DFT results

Task: estimate the DFT-HSE06 result for a neutral Ge vacancy (site 1 of 2) in 4H-Ge [P63/mmc] (32-atom cell) (remark: doubtful: the moment doesn't fit the electron count, so bands are partly filled on this k-mesh).
Answer: calculated ε(lowest unoccupied) − ε(highest occupied) 0.000 eV, net μ_spin per cell 1 Bohr magnetons and largest local magnetic moment (spin contribution) 0.151 Bohr magnetons